Computed values

Within LAK on r2SCAN geometries, an O atom (bonded to 2 Ga and 1 Zn; 3.18 Å from the defect) at an O vacancy (charge 0; the missing O was bonded to 1 Ga and 3 Zn; nearest metals Zn at 1.4 Å, Zn at 1.8 Å, Zn at 2.1 Å, Ga at 2.2 Å and Ga at 3.5 Å) in amorphous GaZnO_x (Ga/Zn = 1/1) (remark: such values missed their lab check; a learned potential made the glass) is found to have a quadrupole coupling C_Q of ¹⁷O of 4.85 MHz.
Within ωB97M-V//ωB97X-D3(BJ), the exchange reaction MoHF$_{5}$(g) + AlH$_{3}$(g) → MoH$_{2}$F$_{4}$(g) + AlH$_{2}$F(g) (remark: not checked against measurements; a species has a lower, rearranged form) is found to have a reaction enthalpy at 298 K of -141.5 kJ/mol, a Gibbs energy of reaction at 100 °C and 1 bar of -148.2 kJ/mol, a Gibbs energy of reaction at 200 °C and 1 bar of -150.0 kJ/mol, a Gibbs energy of reaction at 300 °C and 1 bar of -151.9 kJ/mol and a Gibbs energy of reaction at 400 °C and 1 bar of -153.8 kJ/mol.